DFT results

r²SCAN predicts that Ca2RhIr4B4 (calcium rhodium iridium boride) in Fmmm has an ε_1 at 633 nm of 4.5 and a dielectric loss factor ε″ at 633 nm wavelength of 17.
r²SCAN predicts that the Ta-Nb compound Ta2Nb5 in C2/m has a formation energy of 0.0 eV atom⁻¹.
r2SCAN shifted to the HSE06 gap predicts that CdRuO4 (cadmium ruthenium oxide) in P2/c has a n_∞ of 3.36, an ion-clamped dielectric constant of 11.3, an optical constant n at 589 nm of 3.34, a static electronic birefringence of 0.425, a birefringence at a wavelength of 589 nm of 1.657 and an energy at which direct absorption first reaches 1 per micrometre of 1.33 eV.
r2SCAN+rVV10 gives Sr2RhGe (strontium rhodium germanide) in R3m an average Bader charge of Sr of 0.95 e, an average Bader charge of Rh of -1.29 e and an average Bader charge of Ge of -0.61 e.